First-principles data

Task: estimate the r2SCAN ΔSCF result for a Ti atom (bonded to 2 O at 1.91 to 2.51 Å and 5 N at 2.11 to 2.40 Å; bonded to the added O; 0.3 Å outside the electrode's outer plane) at interstitial O (2.0 Å into the monoclinic HfO2(010) from the electrode's outer plane) in a stack of monoclinic HfO2(010) between TiN(001) electrodes with 3.7 more O per nm² (remark: atoms' shifts narrowly missed their lab check; one small model of the interface; includes a wider rearrangement of the stack).
Answer: Ti 2p core-level shift relative to the same atom in the defect-free structure 0.43 eV

Q: What does PBEsol ΔSCF on r2SCAN geometries give for a pair made of a fluorine-on-oxygen substitution and a missing titanium atom in anatase titanium(IV) oxide (I4₁/amd) (charge -3, atom: Ti with 5 O at 1.81 to 2.15 Å and 1 F at 1.97 Å, 2.0 Å from the defect) (remark: such values missed their lab check, which had only other elements)?
A: The Ti 2p XPS chemical shift relative to the defect-free host is -0.29 eV.

Q: What does LAK ΔSCF on r2SCAN geometries give for a Ti atom (bonded to 1 H at 2.03 Å, 2 C at 2.10 to 2.11 Å and 2 Al at 2.80 to 2.96 Å; bonded to the added H; 4.1 Å into the electrode from the electrode's outer plane) at interstitial H (4.1 Å into the electrode from the electrode's outer plane) in a stack of monoclinic HfO₂(001) film with Ti₃AlC(001) top and bottom electrodes (remark: atoms' shifts narrowly missed their lab check; one small model of the interface; the stack's own moments are left out)?
A: The Ti 2p core-level shift relative to the same atom in the defect-free structure is -0.04 eV.

Q: What does LAK ΔSCF on r2SCAN geometries give for a Ti atom (bonded to 3 O at 1.88 to 2.54 Å and 4 N at 1.97 to 2.38 Å; 2.4 Å from the defect's centre; in the electrode's outer plane) at an N vacancy (in the electrode's outer plane) in a stack of monoclinic ZrO₂(010) slab contacted on both sides by TiN(001), with a surplus of 5.5 O atoms nm⁻² (remark: atoms' shifts narrowly missed their lab check; one small model of the interface; includes a wider rearrangement of the stack; atoms move off their sites)?
A: The Ti 2p core-level shift relative to the same atom in the defect-free structure is -0.04 eV.